When the reaction Si-H* + Ti(NMe2)4 → Si-Ti(NMe2)3* + HNMe2 (ligand exchange on a hydrogen-ended surface) on Si(110) with all top-layer Si atoms singly H-terminated (1.25 nm² cell) is calculated with r2SCAN+rVV10 (remark: not checked against measurements), the ΔE from infinitely separated reactants to infinitely separated products is 0.13 eV. We ran r2SCAN+rVV10 on a cluster of 3 Zn atoms on a 4H-SiC(0001) surface whose top-layer Si atoms are each terminated by a single H (unreacted with the surface) (remark: this method missed its lab check; the heaped form may be barely stable, or a saddle) and found that its energy change on going from the flat-lying to the heaped or upright form is 0.22 eV. We ran PBEsol with a finer k-mesh on r2SCAN+rVV10 geometries on the short-circuited Ru(0001)/Pca2_1-ZrO2(111)/Ru(0001) heterostructure (6 cation planes thick, hcp Ru strained to fit the film, abrupt single-domain model, polarization counted from cubic fluorite, polarized from bottom to top, with one O vacancy just above cation plane 4 from the bottom (by its place in the cubic fluorite), on a site that is fourfold in the bulk, one per 46 Å², neutral cell) (remark: not checked against measurements) and found that its uncorrected vacancy formation energy referenced to O2 at 0 K is 5.87 eV. When the reaction CH3N(CH2)CH2* → CH3N(CH)CH2* + H* on Pt(111) is calculated with harmonic transition-state theory on optB88-vdW//rev-vdW-DF2 (remark: the same calculation in rev-vdW-DF2 missed its lab check on barriers), the log10 of the forward rate constant in s⁻¹ at 200 °C is 6.7, the log10 of the forward rate constant in s⁻¹ at 300 °C is 8.1, the log10 of the forward rate constant in s⁻¹ at 400 °C is 9.0 and the lg(k_rev/s⁻¹) at 300 °C, site-normalised, unit coverages is 5.4. When the reaction H2* + I* → HI* + H* on Al/Cu-terminated η2-CuAl(001) (axes b < c < a) is calculated with harmonic transition-state theory on r2SCAN+rVV10//rev-vdW-DF2 (remark: the same calculation in rev-vdW-DF2 missed its lab check on barriers), the log10 of the forward rate constant in s⁻¹ at 200 °C, per site at unit coverages is -4.4, the log10 of the forward rate constant in s⁻¹ at 300 °C, per site at unit coverages is -1.8, the log10 of the forward rate constant in s⁻¹ at 400 °C, per site at unit coverages is 0.0 and the lg(k_rev/s⁻¹) at 300 °C, site-normalised, unit coverages is 12.5. When an O atom (bonded to 1 In and 3 Zn; 3.43 Å from the defect) at an O vacancy with one H 2.4 Å away (charge -1; as H on metal; the missing O was bonded to 2 In and 2 Zn; the metals nearest to the vacant site are In at 1.8 Å, Zn at 2.2 Å, In at 2.4 Å, Zn at 2.4 Å and Zn at 3.5 Å) in amorphous In-Zn-O with In:Zn = 1:2 is calculated with HSE06 on r2SCAN geometries (remark: such values missed their lab check; a learned potential made the glass; it may ionize in a larger cell; metals trap two of the electrons, and in HSE06 such forms are almost never as stable as charge +1), the nuclear quadrupole coupling constant C_Q of ¹⁷O is 1.99 MHz. We ran HSE06 on r2SCAN geometries on Zn_i in amorphous Si2N2O (charge 0, mean over cells' lowest sites) (remark: not checked against measurements; a learned potential made the glass; the guest binds to a flaw of the glass in some cells; the glass settled further in some cells) and found that its E_sol vs. isolated Zn atom is -0.34 eV. We ran rev-vdW-DF2 on the band of the symmetric Mo-F stretch of F bonded to Mo (one mode per cell) at the reacting site after the step MoF6 → MoF5* + F* on bare monoclinic HfO2(-111) (1.3 nm² cell) (remark: other bonds also changed, which the equation doesn't show; the product may have lower forms) and found that its mean length of the bonds involved in the stretch is 1.856 angstrom.